DFT results

DD-PBE0 on HSE06 geometries gives fluorine at the oxygen position complexed with a vacant germanium site in quartz-type germanium dioxide (charge 0, spin 1/2, about C1 symmetry, nucleus: Ge with 4 O at 1.73 to 1.74 Å, 4.39 Å from the atom with the most spin) a germanium-73 quadrupole coupling constant (QCC) of 7.59 MHz and a Voronoi spin population of the atom of 0.000 electrons.